Compound & Space group & Case & Functional & Remark & Result \\
\hline
Ni$_2$MgO$_3$ & C2/m & - & rigid-ion Morse (force field) & - & V/N 9.3 A^3/atom \\
Bi$_2$AgAu$_2$Ni$_3$ & Amm2 & - & HSE06 & doubtful: it includes the strain energy of another functional's geometry & heat of formation 0.19 eV per atom \\
MoRuS$_4$Cl & P4/nmm & - & vdW-DF2 & - & heat of formation -0.46 eV per atom \\
Fe$_2$TiLaGe$_2$ & P-3m1 & - & HSE06 & - & calculated energy band gap 0.00 eV \\
Zn$_2$TlNaP$_2$ & P-3m1 & - & PBEsol & - & hole effective mass m$_h$* harmonically averaged over directions 0.193 m₀; Voigt–Reuss–Hill shear modulus 27.97 GPa; Hill Young's modulus E$_H$ 69.95 GPa; C$_{11}$ 136.4 GPa; C$_{12}$ 47.19 GPa \\
InCd$_2$KS$_4$ & I-42m & - & PBEsol & - & softest optical mode frequency at q = 0 (negative if unstable) 55.65 1/cm \\
RuMo$_2$Te$_4$ & P-1 & - & PBEsol & - & calculated energy band gap 0.00 eV \\
Mg2Hg2S3Se & Cmm2 & - & r2SCAN & - & Voigt–Reuss–Hill shear modulus 16.29 GPa; Hill Young's modulus E$_H$ 44.55 GPa; Poisson's ratio (Voigt–Reuss–Hill average) 0.367; longitudinal wave speed c$_L$ in a polycrystal 3.887 km s⁻¹; transverse wave speed c$_T$ in a polycrystalline solid 1.781 km s⁻¹ \\
Ru$_2$Bi$_3$ScO$_9$ & C2/m & - & r2SCAN & doubtful: it includes the strain energy of another functional's geometry & heat of formation -1.41 eV per atom \\
BiNiNO & P4/nmm & at 12 GPa & r2SCAN & - & a 3.668 angstrom; unit-cell parameter c 7.310 angstrom; crystal density 10.05 g cm⁻³; average nearest-neighbor distance 2.099 angstrom; shortest Bi nearest-neighbour distance 2.255 angstrom; longest Bi bond length in the first coordination shell 2.255 angstrom \\
AgLa$_2$LiO$_2$S$_2$ & P-4m2 & - & r2SCAN & - & hole effective mass m$_h$* harmonically averaged over directions 0.711 m₀ \\
InCuAu$_2$ & I4/mmm & - & optB86b-vdW & - & V/N 17.1 A^3/atom \\
CuCa$_2$Ge$_2$ & C2/m & -1% uniaxial strain along [100] & PET-OMat-S (machine-learned potential) & - & strain energy E$_s$ 0.534 meV atom⁻¹; uniaxial stress (tension positive) -0.788 GPa \\
Pb$_2$KRbP$_2$ & P3m1 & - & PBEsol & - & Debye temperature from elastic wave velocities 174.4 K \\
In$_4$Cu$_2$Co & R-3m & - & AM05 & - & average DOS within approximately ±0.2 eV of the Fermi level 0.549 states/eV per atom; spin polarization near the Fermi level -29.15 %; maximum local spin moment 0.805 μ_B \\
GeH2ClI & Pna21 & - & r²SCAN+rVV10 & - & V/N 23.4 A^3/atom \\